{"compound": "La2Co", "space_group": "C2/m", "method": "r2SCAN", "plasma frequency [eV]": 2.75, "rms Fermi velocity [×10⁵ m/s]": 3.61, "resistivity times mean free path [×10⁻¹⁶ Ω m²]": 25.1, "lowest plasma frequency [eV]": 1.78, "highest plasma frequency [eV]": 3.42, "resistivity times mean free path along best axis [×10⁻¹⁶ Ω m²]": 17.8}
{"compound": "La4GeSb2Se", "space_group": "P2/m", "method": "r2SCAN+rVV10", "states at Fermi level with spin-orbit coupling [per eV per atom]": 0.13}